Calculated properties

[r2SCAN+rVV10] a-Si3N4 with an areal density of 4.3 per nm² for NH2 and 4.3 per nm² for NH, reaction N-H* + Ru(EtCp)2 → N-Ru(EtCp)* + EtCpH (Ru(EtCp)2 = bis(ethylcyclopentadienyl)ruthenium) at a full inhibitor layer of trichloro(propyl)silane (bound by Si(nPr)Cl3 + H* → SiC3H7Cl2* + HCl; 2.6 per nm²), less one molecule per cell,, cell footprint 1.16 nm² (remark: one patch of a glass that a learned potential made; the slab has a lower form): d_TS(H–C), reacting atoms = 1.35 Å, d_TS(Ru–N), reacting atoms = 2.27 Å, d_TS(N–H), reacting atoms = 1.37 Å, shortest of 5 reacting Ru–C distances in the TS geometry = 2.30 Å, longest of 5 reacting Ru–C distances in the TS geometry = 3.41 Å
[r2SCAN+rVV10] clean (0001) facet of Ru, reaction [C5H6O2]H* + Ru(EtCp)(dmpd) → [C5H6O2]Ru(EtCp)* + Hdmpd (Ru(EtCp)(dmpd) = (2,4-dimethylpentadienyl)(ethylcyclopentadienyl)ruthenium) at a full inhibitor layer of acetylacetone (enol) (bound by Hacac → C5H7O2* + ½ H2; 2.5 per nm²), less one molecule per cell,, cell footprint 1.57 nm²: d_TS(H–C), reacting atoms = 1.48 Å, d_TS(Ru–O), reacting atoms = 2.36 Å, d_TS(O–H), reacting atoms = 1.17 Å, shortest of 5 reacting Ru–C distances in the TS geometry = 2.14 Å, longest of 5 reacting Ru–C distances in the TS geometry = 3.57 Å
[r2SCAN+rVV10] amorphous SiO2 film surface with an areal OH density of 4.1/nm², reaction O-H* + Mo(C6H6)2 → O-Mo(C6H6)(C6H6·H)* at a full inhibitor layer of bis(dimethylamino)dimethylsilane (bound by SiMe2(NMe2)2 + H* → SiC4H12N* + C2H7N; 2.1 per nm²), less one molecule per cell,, cell footprint 1.45 nm² (remark: a spectator ligand has slipped on or left its metal; one patch of a glass that a learned potential made; the reference layer relaxed to a lower form; the slab has a lower form): d_TS(H–C), reacting atoms = 1.95 Å, d_TS(Mo–O), reacting atoms = 2.22 Å, d_TS(O–H), reacting atoms = 1.35 Å, d_TS(Mo–C), reacting atoms = 2.22 Å
[r2SCAN+rVV10] Si(100)-(2×1), with one H on each dimer atom, reaction [C4H9O3P]H* + Ru(EtCp)2 → [C4H9O3P]Ru(EtCp)* + EtCpH (Ru(EtCp)2 = bis(ethylcyclopentadienyl)ruthenium) at a full inhibitor layer of butylphosphonic acid (bound by BuPO3H2 + H* → PC4H10O3* + H2; 5.1 per nm²), less one molecule per cell,, 1.18 nm² cell: d_TS(H–C), reacting atoms = 1.52 Å, d_TS(Ru–O), reacting atoms = 2.19 Å, d_TS(O–H), reacting atoms = 1.41 Å, shortest of 5 reacting Ru–C distances in the TS geometry = 2.28 Å, longest of 5 reacting Ru–C distances in the TS geometry = 3.62 Å
[r2SCAN+rVV10] Co native oxide surface model: wurtzite CoO(0001), 5.7 OH/nm², all bridging, reaction O-H* + Ru(EtCp)2 → O-Ru(EtCp)* + EtCpH (Ru(EtCp)2 = bis(ethylcyclopentadienyl)ruthenium) at a full inhibitor layer of aniline (bound by aniline + OH* → C6H6N* + H2O; 3.6 per nm²), less one molecule per cell,, cell footprint 1.40 nm² (remark: the reference layer relaxed to a lower form): d_TS(H–C), reacting atoms = 1.43 Å, d_TS(Ru–O), reacting atoms = 3.39 Å, d_TS(O–H), reacting atoms = 1.26 Å, shortest of 5 reacting Ru–C distances in the TS geometry = 2.26 Å, longest of 5 reacting Ru–C distances in the TS geometry = 3.45 Å